Formula, Space group, System, Theory, Remark, Result
NbTaNaKO6, Pmmm, "Sn_Nb defect, 1 in 4", DFT-PBE, -, calculated max. energy gap near EF 1.889 eV; calculated energy gap between occupied and unoccupied states 0.000 eV
TiWO4, Pnc2, "V_W⁰ defect, 24-atom cell, from the pure elements", DFT-r2SCAN, doubtful: it includes the strain energy of another functional's geometry, defect formation enthalpy ΔHf -0.51 eV